First-principles data

Within DFT (r2SCAN), the (100) surface of LaNiCuSn2 in P4/nmm (no spin) is found to have a surface energy of 1.14 J m⁻². The (001) surface plane of Ca5Si3 in I4/mcm was studied in DFT (r2SCAN), where its work function equals 3.91 eV. Within r2SCAN+rVV10, LaBi3Se6 in P21/m is found to have an atomic volume of 27.9 Å³ per atom. Within DFT (r2SCAN), Ti5NbC3 in C2/m is found to have a mass density of 5.05 g/cm³, a formation energy with respect to competing phases of 49 meV atom⁻¹, an E_coh of 6.56 eV per atom and a total DOS at the Fermi energy of 0.53 per eV per atom.